Computed values

crystal; symmetry; theory; heat of formation [eV atom⁻¹]
CaYTe2; P4/nmm; r²SCAN+rVV10; -1.73